Computed values

When Pt(111) surface under thermal ALD of Pt with Pt(CH2CHCH2)2, O2 and H2 supplied in turn (doses: 10 Pa for 2 s then 100 Pa for 10 s then 100 Pa for 10 s, with 5 s purges) is calculated with a mean-field microkinetic model on RPBE//rev-vdW-DF2 (worse than guessing on published processes) (remark: this model missed its lab check; the precursor already loosens a ligand as it lands; the model has no sink for the precursor's carbon, so any that stays limits growth), the lower limit of the ALD temperature window (scanned from 50 to 400 °C) is 50 °C.
We ran a mean-field microkinetic model on rev-vdW-DF2 (worse than guessing on published processes) on thermal ALD of Ru on Ru(10-11) from Ru(acac)2(CO)2, then O3 (doses: 10 Pa for 2 s then 100 Pa for 10 s, with 5 s purges, acac: acetylacetonate) (remark: this model missed its lab check; the precursor already loosens a ligand as it lands; the model has no sink for the precursor's carbon, so any that stays limits growth; saturation is unsure, as dense layers rebuild the surface; rests on which adsorbates are assumed to crowd each other; the precursor may go on decomposing, so the real window may end far lower; the film may be impure) and found that its lower limit of the ALD temperature window (scanned from 50 to 400 °C) is 150 °C.
When thermal ALD of Mo on Mo(111) using bis(ethylbenzene)molybdenum followed by O2 (doses: 10 Pa for 2 s then 100 Pa for 10 s, with 5 s purges, PhEt: ethylbenzene) is calculated with a mean-field microkinetic model on rev-vdW-DF2 (worse than guessing on published processes) (remark: this model missed its lab check; the growth of metal is probably false, as such processes give oxides; the precursor already loosens a ligand as it lands; the model has no sink for the precursor's carbon, so any that stays limits growth; saturation is unsure, as dense layers rebuild the surface; rests on which adsorbates are assumed to crowd each other; the precursor may go on decomposing, so the real window may end far lower; the film may be impure; near this end, growth that counts as self-limited may still rise with the dose), the lower limit of the ALD temperature window (scanned from 50 to 400 °C) is 350 °C.
We ran a mean-field microkinetic model on optB88-vdW//rev-vdW-DF2 (worse than guessing on published processes) on two-step thermal ALD of Rh on the Rh(111) substrate (A: Rh(Me-amd)(CO)2, B: H2O2) (doses: 10 Pa for 2 s then 100 Pa for 10 s, with 5 s purges, Me-amd: N,N'-dimethylacetamidinate) (remark: this model missed its lab check; depends on steps whose barriers are unknown; the model has no sink for the precursor's carbon, so any that stays limits growth) and found that its lower limit of the ALD temperature window (scanned from 50 to 400 °C) is 200 °C.